Calculations on a sheet of Bi2Se3 with WC yield a conduction-band effective mass of 0.13 m_0.
Calculations on trigonal Zn6S3SeTe2 (space group P3m1) (under biaxial strain of -0.8% in the (0001) plane) with PBE yield a conduction-band effective mass of 0.14 m_0.
With r²SCAN, we obtain for monoclinic ordered Zr0.5Ti0.5O2 (space group P2/c) (under biaxial strain of +1% in the (010) plane) a conduction-band effective mass of 0.78 m_0.
With PBE+D3(BJ), we obtain for CuGaCl2Br2 (space group Cm) a conduction-band effective mass of 0.47 m_0.
With PBE, we obtain for Pb2ZrSnO6 (space group P4/mmm) a conduction-band effective mass of 0.26 m_0.
Calculations on rhombohedral ZnSiN2 (space group R3m) with TASK yield a conduction-band effective mass of 0.26 m_0.
Calculations on ScSn2BiO6 (space group Imm2) with PBE (remark: doubtful: the gap is so narrow that the bands may be inverted) yield a conduction-band effective mass of 0.62 m_0.
With LDA, we obtain for monoclinic Sn4S2TeSe (space group Pm) (under biaxial strain of +1.2% in the (001) plane) (remark: doubtful: the k-points may have missed a band edge, or a crossing of bands) a conduction-band effective mass of 0.37 m_0.
With r²SCAN, we obtain for cubic Si3C5 (space group P-43m) a conduction-band effective mass of 0.64 m_0.
With TPSS, we obtain for monoclinic TaNb2SbO10 (space group Pm) a conduction-band effective mass of 0.72 m_0.
Calculations on triclinic Hf3Se2S4 (space group P-1) with GLLB-SC (remark: doubtful) yield a conduction-band effective mass of 0.60 m_0.
Calculations on orthorhombic HfZr2SiO8 (space group Cmm2) with PBE yield a conduction-band effective mass of 0.97 m_0.